First-principles data

| Formula | Case | Method | Remark | Internuclear distance r between the attacked lanthanum and the leaving oxygen [Å] | La–O_mol distance at the attacked La [Å] | Distance of the transferred hydrogen atom from the molecule's oxygen atom [Å] | Interatomic distance between the departing O and the migrating H [Å] |
|---|---|---|---|---|---|---|---|
| amorphous LaAlO3 | reaction La-O + H2O → La-OH + H-O of one molecule with one La-O bond, at one 2.5 Å bond picked as typical, with the attacked La bonded to 8 O, and the leaving O to 1 Al and 3 La at angles of 92°, 98° and 104° to the bond, at the transition state | r2SCAN+rVV10 | a learned potential made the glass; other bonds change too; the attacked bond doesn't fully break; a higher saddle may lie on the way | 2.68 | 2.56 | 1.28 | 1.11 |